We ran PET-OMat-S (machine-learned potential) on cubic Sc-Pt-Co-In compound ScPtCoIn (F-43m) and found that its arithmetic mean of the Voigt and Reuss shear moduli is 41.68 GPa, its Hill Young's modulus EH is 113.1 GPa, its elastic modulus C11 is 153.0 GPa, its elastic modulus C12 is 120.6 GPa, its elastic modulus C44 is 76.86 GPa and its Voigt-Reuss-Hill Poisson ratio ν_VRH is 0.357.
When Cd5Se4Te (R3m) is calculated with SevenNet-0 (machine-learned potential), the arithmetic mean of the Voigt and Reuss shear moduli is 11.73 GPa, the Hill Young's modulus EH is 32.17 GPa, the elastic modulus C11 is 59.35 GPa, the elastic modulus C12 is 33.31 GPa, the elastic modulus C13 is 31.10 GPa and the elastic modulus C33 is 64.74 GPa.
We ran DFT-r2SCAN on cubic MgSiF6 (Fm-3m) and found that its conduction-band effective mass is 0.58 mₑ.
When CoNi3Cu8 (P-3m1) is calculated with PBEsol+DMFT, the largest long-lived d-shell local moment in the paramagnetic state is 1.209 μ_B, the maximum instantaneous local moment of a d shell is 1.697 μ_B and the quasiparticle mass enhancement is 2.561.